[DFT-r2SCAN] LaTiGe₃ (lanthanum titanium germanide) (space group P6₃/mmc): bulk elastic modulus = 97 GPa